{"formula": "wurtzite AlN with In on 16.7% of the cation sites and Y on 16.7% of the cation sites", "case": "stress-free, one quasi-random Al32In8Y8N48 cell", "xc": "r2SCAN", "low-frequency dielectric constant for E ⊥ c, clamped cell": 9.77, "static relative permittivity εr along c at constant strain": 11.77}
{"formula": "dissociation of adsorbed CHC into adsorbed C2 and H on Co/Si-terminated CoSi(100) at a preadsorbed Si coverage of 13.7 nm⁻²", "case": "supercell area of 1.17 nm²", "xc": "harmonic transition-state theory on rev-vdW-DF2", "remark": "this method missed its lab check on clean surfaces' barriers; the surface itself rearranges; the layer rearranges into a higher form than its reference, and a lower one may exist", "log10 of the reverse reaction rate per site in s⁻¹ at unit coverages and 300 °C": 2.0}
{"formula": "the reaction CH2CO* + O* → CHCO* + OH* on Co(0001)", "xc": "rev-vdW-DF2", "remark": "this method missed its lab check", "barrier height from the separately adsorbed reactants [eV]": 1.04}
{"formula": "the gas-phase dissociative electron attachment e⁻ + GeHI3 → GeHI2⁻ + I", "xc": "PBE0-D3(BJ)//ωB97X-D3(BJ)", "remark": "not checked against measurements", "0 K thermochemical threshold energy [eV]": -0.61}
{"formula": "amorphous TiO2 with 4.1 OH per nm²", "case": "MoF6 adsorbed, 1.46 nm² cell", "xc": "transition-state theory on optB88-vdW//r2SCAN+rVV10", "remark": "not checked against measurements; one patch of a glass that a learned potential made", "activation energy for molecular desorption from the Arrhenius equation at 250 °C [eV]": 0.65, "log10 of the rate coefficient for molecular desorption in s⁻¹ at 150 °C": 10.5, "log10 of the rate coefficient for molecular desorption in s⁻¹ at 250 °C": 11.9, "log10 of the rate coefficient for molecular desorption in s⁻¹ at 350 °C": 12.9}
{"formula": "hydrogenated amorphous silicon carbonitride (a-SiCN:H, 21 at.% H, Si46N32C26H28 cell)", "case": "one CO molecule, lowest-energy interstitial site of one cell, centre 2.3 Å from the nearest pristine host atom, shortest contact with the host O···H 2.40 Å", "xc": "rev-vdW-DF2 on r2SCAN+rVV10 geometries", "remark": "not checked against measurements; the glass is a bond-switching model; bonds of the glass change; for the intact gas, which may also react with the glass; counted from a lower form of the glass", "incorporation energy relative to the isolated gas species (negative if bound) [eV]": -0.32}
{"formula": "gas-phase reaction NiCl2(SMe2) → NiCl2 + Me2S", "xc": "a collision-limit estimate on r2SCAN-D4//PBE0-D3(BJ)", "remark": "not checked against measurements", "common logarithm of an upper bound on the high-pressure-limit rate constant in s⁻¹ at 200 °C": 4.2, "common logarithm of an upper bound on the high-pressure-limit rate constant in s⁻¹ at 300 °C": 6.4, "common logarithm of an upper bound on the high-pressure-limit rate constant in s⁻¹ at 400 °C": 7.9}
{"formula": "O at the Σ17 (410)[001] symmetric tilt grain boundary in fcc Cu", "case": "one solute atom per 0.79 nm²", "xc": "r2SCAN", "remark": "this method missed its lab check", "E_seg,min (from a bulk Cu interstitial site, negative if bound) [eV]": -1.31}